We ran r2SCAN+rVV10 on a single Si adatom on the Rh(110) surface (remark: this method missed its lab check on barriers; the slab's magnetism may be an artefact) and found that its lowest-barrier direction's hop activation energy is 0.204 eV, its adatom migration barrier for hopping in the second most favourable direction is 1.404 eV and its exchange diffusion barrier with a surface atom is 0.458 eV. We ran HSE06 on r2SCAN geometries on an interstitial Ge in phosphosilicate glass, one P to every eight Si (defect charge +2, EF at mid-gap, mean over cells (lowest-energy site in each)) (remark: not checked against measurements; the glass is a bond-switching model) and found that its incorporation energy relative to an isolated Ge atom is -1.35 eV. When PtAl2 [Fm-3m] (fluorite-type structure, under a constant hydrostatic tension of 2 GPa, in tension along [100], other stresses relaxed, stress and strain counted from the hydrostatic state) is calculated with r²SCAN, the length of the most stretched Al–Al bond at 0% tensile strain is 2.964 Å, the length of the most stretched Al–Al bond at 1% tensile strain is 2.993 Å, the length of the most stretched Al–Al bond at 2.5% tensile strain is 3.038 Å, the length of the most stretched Al–Al bond at 5% tensile strain is 3.112 Å and the length of the most stretched Al–Al bond at 7.5% tensile strain is 3.186 Å. When a Ga atom (bonded to 5 O at 1.84 to 2.11 Å) in indium gallium oxide (amorphous, 1 In per 2 Ga) (pristine structure from quench run 7) is calculated with LAK on r2SCAN geometries (remark: such values missed their lab check; a learned potential made the glass), the ⁷¹Ga quadrupolar coupling constant C_Q is 15.3 MHz. When N2H4* dissociation to NH2NH* and H* on the Mo(110) surface with 2.3 preadsorbed EtCp ligands per nm² (A = 1.75 nm²) is calculated with r2SCAN+rVV10//rev-vdW-DF2 (remark: the same calculation in rev-vdW-DF2 missed its lab check on clean surfaces' barriers; the clean surface's cell may differ in width), the transition-state destabilization relative to the clean surface, both energies referenced to the gas (positive = less stable) is 0.63 eV. When Al on Ga's site with added H near the interface of amorphous Al2O3 on amorphous InGaZnO4 (2.6 Å into the amorphous InGaZnO4 from interface 2) is calculated with r²SCAN (remark: one site in one model; includes a wider rearrangement of the stack; not checked against measurements), the H dissociation energy to interstitial H 4.7 Å into a-InGaZnO4, EF at the VBM of a-InGaZnO4 is -0.08 eV, the binding energy of H relative to interstitial H at 4.7 Å into the amorphous InGaZnO4, positive for bound, EF at the a-InGaZnO4 midgap is -0.08 eV and the Eb(H) referenced to H interstitial 4.7 Å inside a-InGaZnO4, bound > 0, EF = EC of a-InGaZnO4 is -0.08 eV. We ran PBEsol on HSE06 geometries on F incorporated on the O sublattice adjacent to F incorporated on the O sublattice in tetragonal hafnium orthosilicate [I4_1/amd, #141] (charge +1, spin 1/2, about C2 symmetry, nucleus: Hf with 8 O at 2.11 to 2.27 Å, 3.66 Å from the atom with the most spin, mean of 2 alike) (remark: this charge is never the stable one) and found that its spin density integrated over the atom's Voronoi cell is 0.007 electrons. When a shorted metal-ferroelectric-metal structure of Pca2_1 Hf0.5Zr0.5O2(001) with Ir(110) as top and bottom electrodes (tFE = 8 cation layers, ordered alloy, Ir (FCC) strained to match the FE, single domain, abrupt metal/FE interfaces, P = 0 for cubic fluorite) is calculated with PBEsol on r2SCAN+rVV10 geometries (remark: the same calculation in r2SCAN+rVV10 missed its lab check; includes any change in the interface's bonding), the ΔφBn on switching P from pointing toward the electrode to pointing away from it is -0.36 eV. When a C atom (bonded to 2 H, C and Si) of intact adsorbed (3-aminopropyl)triethoxysilane on dried amorphous SiO2 surface with strained, exposed Si and a free OH density of 1.4 nm⁻² (surface coverage 0.69 nm⁻²) is calculated with HSE06 ΔSCF on r2SCAN+rVV10 geometries (remark: not checked against measurements; one small patch, and a learned potential made the glass; the surface is metastable, as it has a lower form), the core-level C 1s binding-energy shift (relative to C bonded to 2 H, C and Si in gaseous APTES) is 0.74 eV. We ran LC-ωPBE-D3(BJ)/SMD//B3LYP-D4 on the aqueous cleavage of the Ga-O bond of Ga(OH)2(H2O)-OGa(OH)2(H2O) (a cluster model of Ga2O3) by NH3 (3 further explicit waters, etchant at 1 mol/L, a path on which the metal first binds the new group) (remark: this method missed its lab check; includes the metal's uptake of water; the metal may hold too few waters; forms with a further bridge, which can be much lower, were left out) and found that its ΔG‡(TS2) with respect to the separated reactants for Ga–O bond scission at 25 °C is 5.8 kJ/mol. We ran RPBE//rev-vdW-DF2 on the reaction Co(Me-amd)2* → Co(Me-amd)* + Me-amd* on Si-terminated CoSi2(111) precovered with 8.1 H per nm² (1.49 nm² cell, Me-amd: N,N'-dimethylacetamidinate) (remark: the layer has a lower arrangement that the search missed; the saddle has no imaginary mode on a rigid slab) and found that its apparent activation energy relative to the gas-phase reactant is -1.21 eV. When oxygen vacancy (V_O) close to the interface between amorphous La2O3 and amorphous SiO2 (d = 1.6 Å from interface 1 into a-SiO2, local coordination 2 × Si) is calculated with r²SCAN (remark: one site in one model; the defect moves or rebonds away from this site; not converged with the cell's size; the same calculation in HSE06 missed its lab check), the (+2/0) charge transition level above the VBM of amorphous La2O3 is 1.88 eV.